Crystal; Case; Functional; Remark; H_rel (298 K, separated reactants as zero) [kJ mol⁻¹]
gas-phase adduct of RhCl(CO)2 with CH3CH2OH preceding protonolysis to Rh(CH3CH2O)(CO)2 and HCl; singlet; PBE0-D3(BJ)//ωB97X-D3(BJ); not checked against measurements; -119.1
pre-reaction complex of the gas-phase ligand exchange InF3 + Ga(CH3)3 → In(CH3)F2 + Ga(CH3)2F; singlet; ωB97M-V//ωB97X-D3(BJ); not checked against measurements; -62.0
reactant complex of the gas-phase protolysis TiCp(OH)2Cl + H2O → TiCp(OH)3 + HCl; singlet; PW6B95-D3(BJ)//ωB97X-D3(BJ); not checked against measurements; -30.4
gas-phase adduct of RuCl4 with H2O2 preceding protonolysis to Ru(OOH)Cl3 and HCl; singlet; ωB97M-V//ωB97X-D3(BJ); "not checked against measurements; a ground state's spin is unsure"; -53.9
reactant complex of the gas-phase ligand exchange Ru(Me-amd)2(CO)2 + SiH2I2 → Ru(Me-amd)I(CO)2 + SiH2IN(C(CH3)(NCH3))(CH3); "singlet; Me-amd: N,N'-dimethylacetamidinate"; ωB97M-V//ωB97X-D3(BJ); not checked against measurements; -59.1
the reactant complex of the gas-phase protolysis NbI5 + (CH3)2NNH2 → Nb(CH3N(CH3)NH)I4 + HI; singlet; ωB97M-V//ωB97X-D3(BJ); not checked against measurements; -95.7
pre-reaction complex of the gas-phase ligand exchange InCl3 + BBr3 → InBrCl2 + BBr2Cl; singlet; ωB97M-V//ωB97X-D3(BJ); not checked against measurements; -32.5
intermediate in the gas-phase formation of HfH2(CH3O)2 and BH2OCH3 from HfH(CH3O)3 and BH3 via ligand exchange; singlet, with both the old and the new bonds; ωB97M-V//ωB97X-D3(BJ); not checked against measurements; -124.6
the reactant complex of the gas-phase protolysis Nb(NH2)2Cl3 + NH3 → Nb(NH2)3Cl2 + HCl; singlet; PW6B95-D3(BJ)//ωB97X-D3(BJ); not checked against measurements; -90.6
gas-phase adduct of Mo(NH2)2F4 with NH3 preceding protonolysis to Mo(NH2)3F3 and HF; singlet; ωB97M-V//ωB97X-D3(BJ); not checked against measurements; -63.4
reactant complex of the gas-phase protolysis Rh(EtCp)(chd) + HCOOH → Rh(HCOO)(chd) + EtCpH; "singlet; EtCpH: 1-ethylcyclopentadiene, chd: 1,3-cyclohexadiene"; PW6B95-D3(BJ)//ωB97X-D3(BJ); not checked against measurements; -29.8
pre-reaction complex of the gas-phase ligand exchange ScH2Cl + BH3 → ScH3 + BH2Cl; singlet; PW6B95-D3(BJ)//ωB97X-D3(BJ); not checked against measurements; -257.0
the product complex of the gas-phase ligand exchange SiBr4 + Al(C2H5)3 → SiBr3CH2CH3 + Al(C2H5)2Br; singlet; PW6B95-D3(BJ)//ωB97X-D3(BJ); not checked against measurements; -164.5
RuH(PF3)4···NH3 product complex formed by gas-phase abstraction from RuH2(PF3)4 by NH2; doublet; ωB97M-V//ωB97X-D3(BJ); not checked against measurements; -146.3
intermediate of the gas-phase ligand exchange Ru(acac)2(CO)2 + Al(CH3)2Cl → Ru(acac)Cl(CO)2 + Al(acac)(CH3)2; "singlet, with both the old and the new bonds; acac: acetylacetonate"; ωB97M-V//ωB97X-D3(BJ); not checked against measurements; -94.8
reactant complex of the gas-phase abstraction Co(acac)2 + NH2 → Co(CH3C(O)CHC(CH2)O)(acac) + NH3; "quintet; acac: acetylacetonate"; PBE0-D3(BJ)//ωB97X-D3(BJ); not checked against measurements; -62.7
reactant complex of the gas-phase ligand exchange MoH2(EtCp)2 + Zn(C2H5)2 → MoH(C2H5)(EtCp)2 + ZnH(C2H5); singlet; PBE0-D3(BJ)//ωB97X-D3(BJ); not checked against measurements; -51.5
the reactant complex of the gas-phase abstraction Si(CH3)4 + O → Si(CH2)(CH3)3 + OH; triplet; ωB97M-V//ωB97X-D3(BJ); not checked against measurements; -2.0
intermediate in the gas-phase formation of TaH2(CH3)Cl2 and BH2CH3 from TaH(CH3)2Cl2 and BH3 via ligand exchange; singlet, with both the old and the new bonds; PW6B95-D3(BJ)//ωB97X-D3(BJ); not checked against measurements; -164.2
intermediate of the gas-phase reaction RuCp2 + Si(OH)(OSiH3)3 → RuCp(OH) + Si(OSiH3)3(cyclo[CHCHCHCHCH]); "singlet, with both the old and the new bonds; second reactant: a molecular model of a lone silanol; surface modeled: silica"; r2SCAN-D4//ωB97X-D3(BJ); not checked against measurements; 179.9
pre-reaction complex of the gas-phase ligand exchange Ti(C2H5)F3 + Zn(C2H5)2 → Ti(C2H5)2F2 + Zn(C2H5)F; singlet; ωB97M-V//ωB97X-D3(BJ); not checked against measurements; -18.0
post-reactive complex for ZrF4 + SiH2Cl2 → Zr(SiHCl2)F3 + HF (silylation, gas phase); singlet; r2SCAN-D4//ωB97X-D3(BJ); not checked against measurements; 157.4
the reactant complex of the gas-phase oxidative addition NiCl2 + HI → NiHCl2I; triplet; ωB97M-V//ωB97X-D3(BJ); not checked against measurements; -41.5
the reactant complex of the gas-phase protolysis WBr5 + HCOOH → W(HCOO)Br4 + HBr; doublet; PW6B95-D3(BJ)//ωB97X-D3(BJ); "not checked against measurements; strong spin-orbit coupling is left out"; -69.8
the reactant complex of the gas-phase protolysis Ti(OH)3I + H2O → Ti(OH)4 + HI; singlet; PBE0-D3(BJ)//ωB97X-D3(BJ); not checked against measurements; -36.3
product complex of the gas-phase ligand exchange Ti(CH3CH(CH3)O)4 + SiH2Cl2 → Ti(CH3CH(CH3)O)3Cl + SiH2ClOCH(CH3)2; singlet; PBE0-D3(BJ)//ωB97X-D3(BJ); not checked against measurements; -85.1
reactant complex of the gas-phase ligand exchange SnCl2 + SiH3N(CH3)2 → Sn(N(CH3)2)Cl + SiH3Cl; singlet; PW6B95-D3(BJ)//ωB97X-D3(BJ); not checked against measurements; -80.0
gas-phase adduct of ZrCl4 with CH3SH preceding protonolysis to Zr(CH3S)Cl3 and HCl; singlet; ωB97M-V//ωB97X-D3(BJ); not checked against measurements; -55.5
reactant complex of the gas-phase protolysis Hf(N(CH3)2)4 + CH3CH(CH3)OH → Hf(CH3CH(CH3)O)(N(CH3)2)3 + HN(CH3)2; singlet; PW6B95-D3(BJ)//ωB97X-D3(BJ); not checked against measurements; -50.0
reactant complex of the gas-phase reaction Mo(cyclo[CH2CHCHCHCHCHCH])(CO)2 + Si(NH2)(OSiH3)3 → MoH(NHSi(OSiH3)3)(cyclo[CH2CHCHCHCHCHCH])(CO)2; "singlet; second reactant: a molecular model of an amino group on oxide; surface modeled: silicon oxynitride"; PW6B95-D3(BJ)//ωB97X-D3(BJ); not checked against measurements; -123.5
product complex of the gas-phase abstraction MoH2(EtCp)2 + H → MoH(EtCp)2 + H2; doublet; r2SCAN-D4//ωB97X-D3(BJ); not checked against measurements; -149.9
entrance-channel complex of the protolysis YCl3(g) + HN(CH3)2(g) → Y(N(CH3)2)Cl2(g) + HCl(g); singlet; ωB97M-V//ωB97X-D3(BJ); not checked against measurements; -163.0